Computed values

Crystal	System	Method	Remark	Electronic reaction energy [eV]	Reaction free energy with each gas at 1 bar (200 °C) [eV]	Reaction free energy with each gas at 1 bar (300 °C) [eV]	Reaction free energy with each gas at 1 bar (400 °C) [eV]
reaction Ni(CH2CHCH2)2(g) + 4 chd(g) → Ni(s) + 4 C6H6(g) + 3 C2H4(g) + 3 H2(g)	chd: 1,3-cyclohexadiene	rev-vdW-DF2	this method missed its lab check, putting depositions too far uphill	-1.00	-4.74	-5.37	-6.01
reaction 2 WOCl4(g) + 3 H2(g) → W(s) + WO2Cl2(g) + 6 HCl(g)	-	r2SCAN+rVV10//rev-vdW-DF2	this method missed its lab check, putting depositions too far uphill	1.86	0.35	0.03	-0.27
1:2:7 reaction of gaseous MoF₆, SiCl₄ and H₂ yielding one formula unit of solid MoSi₂ plus 8 HCl(g) and 6 HF(g)	-	optB88-vdW//rev-vdW-DF2	this method missed its lab check, putting depositions too far uphill	7.02	4.27	3.63	2.98
reaction Ru(EtCp)2(g) + 31/3 O3(g) → Ru(s) + 14 CO2(g) + 6 H2(g) + 3 H2O(g)	-	optB88-vdW//rev-vdW-DF2	this method missed its lab check, putting depositions too far uphill	-75.93	-83.84	-85.35	-86.86